| Compound | Space group | Case | Method | Remark | Isotropic ²⁵Mg hyperfine coupling a [MHz] | Axial ²⁵Mg hyperfine coupling b (A∥ = a + 2b) [MHz] |
|---|---|---|---|---|---|---|
| 4H-SiC | - | B_C-Mg_Si associate, 4H polytype, charge 0, spin 1/2, on the hexagonal site of Si and the quasi-cubic site of C, about C1 symmetry, nucleus: Mg with 3 C at 2.05 to 2.15 Å and 1 B at 2.29 Å, part of the defect, 2.15 Å from the atom with the most spin | r2SCAN on HSE06 geometries | this charge is never the stable one; the isotropic part lacks core polarization | 7.88 | -2.72 |
| beta-Ga2O3 | C2/m | Mg_Ga-Si_Ga associate, charge +1, spin 1/2, on the Ga site with 4 O at a mean 1.84 Å and the Ga site with 6 O at a mean 2.00 Å, about C1 symmetry, nucleus: Mg with 6 O at 2.00 to 2.14 Å, part of the defect, 2.14 Å from the atom with the most spin | r2SCAN on HSE06 geometries | the isotropic part lacks core polarization | 1.68 | -0.19 |